SCAN predicts that Pt [Fm3̄m, no. 225] has a density of electronic states g(E) within roughly 0.4 eV on either side of the Fermi level of 1.475 states/eV per atom.
BLYP gives YSc₂N₃ [P3̄m1, no. 164] a density of electronic states g(E) within roughly 0.4 eV on either side of the Fermi level of 0.030 states/eV per atom.